| Compound | System | Functional | Remark | Log10 of the net rate per site in s⁻¹, ignoring competing reactions (150 °C) | Log10 of the net rate per site in s⁻¹, ignoring competing reactions (250 °C) | Log10 of the net rate per site in s⁻¹, ignoring competing reactions (350 °C) |
|---|---|---|---|---|---|---|
| F-terminated amorphous HfO2 (6.7 F nm⁻²) | reaction HfCl4 → HfCl3* + Cl* at a full inhibitor layer of aniline (bound by aniline → aniline*; 3.3 per nm²), 10 Pa gas pressure, 1.19 nm² cell | transition-state theory on HSE06-D3(BJ)//r2SCAN+rVV10 | not checked against measurements; a surface atom is drawn up, over an unknown barrier; from a constrained structure, not a true saddle; one patch of a glass that a learned potential made; the product can fall back, so it assumes a further step that takes 1 s; the slab has a lower form; the true top may be higher; with estimated vibrations | -5.8 | -7.4 | -8.4 |